crystal  space group  case  method  remark  result
ordered In0.5Ga0.5N  R-3m  -  r2SCAN+rVV10  -  harmonic mean of the directional hole effective masses 0.602 mₑ; Voigt–Reuss–Hill shear modulus 112.2 GPa; modulus of elasticity (Hill average) 286.1 GPa; C11 375.2 GPa; C12 159.4 GPa
CuIn2LiSe4  I-4  under biaxial strain of -3.6% in the (001) plane, other dimensions fixed  DFT-PBE  without LO-TO splitting  highest phonon wavenumber at q = 0 (without LO–TO splitting) 411 1/cm
ordered ZnS0.5Te0.5  R3m  under biaxial strain of +1.6% in the (0001) plane, other dimensions fixed  DFT-PBEsol  -  lowest zone-center optical phonon frequency (negative if imaginary) 51.85 1/cm
PtTa4C4Sn  P3m1  -  DFT-PBEsol  -  mean density of states in a window of roughly ±0.2 eV centred on E_F 0.602 states/eV per atom
C2SiZr  P3m1  (0001) biaxial strain, ε = +2%  DFT-PBEsol  without LO-TO splitting  highest phonon wavenumber at q = 0 (without LO–TO splitting) 837 1/cm
CoCuMo2  P4/mmm  -  LAK  -  calculated VBM–CBM gap 0.00 eV
BiNiY  F-43m  in the YPtBi lattice  CHGNet 0.3.0+D3(BJ) (machine-learned potential)  -  lowest zone-center optical phonon frequency (negative if imaginary) 70.95 1/cm
O6RuSr2Zr  P4/mmm  pressurized to 10 GPa  DFT (r2SCAN)  -  maximum site-projected spin moment 1.458 Bohr magnetons
CoF8Mg3  Cmmm  (100) biaxial strain, ε = -1%  MACE-MPA-0 (machine-learned potential)  -  strain energy 1.704 meV atom⁻¹; direction-averaged in-plane stress σ_ip (positive for tension) -2.387 GPa
WPb2  P6222  on the lattice of WSn2  MACE-MPA-0 (machine-learned potential)  -  lowest zone-center optical phonon frequency (negative if imaginary) 31.01 1/cm
BSb  -  two-dimensional structure  r2SCAN+D3(BJ)  -  calculated E_g^dir 0.448 eV
Cd2MnTe4Zn  Cm  -  SevenNet-0+D3(BJ) (machine-learned potential)  -  Voigt–Reuss–Hill shear modulus 8.85 GPa; modulus of elasticity (Hill average) 24.78 GPa; ν_H 0.400; polycrystalline longitudinal elastic wave velocity v_l 3.085 km/s; transverse wave speed c_T in a polycrystalline solid 1.257 km/s; θ_D from elastic constants 133.8 K
Br3Cs2Ge2I3  Cm  (001) biaxial strain, ε = -3.6%  DFT-PBEsol  -  cell volume per atom 35.3 A^3/atom
S2SnZn  R3m  under biaxial strain of +2.4% in the (0001) plane, other dimensions fixed  rev-vdW-DF2  doubtful  direction-averaged in-plane stress σ_ip (positive for tension) 2.476 GPa
Co8NbTi3  R3m  -  DFT-PBEsol  -  lattice parameter along the a axis 4.644 Å; c-axis length 22.75 Å; density ρ 8.300 g cm⁻³; mean nearest-neighbour (NN) spacing 2.440 Å
ordered InCl0.5I0.5  Amm2  -  DFT (LDA)  -  harmonic mean of the directional hole effective masses 0.221 mₑ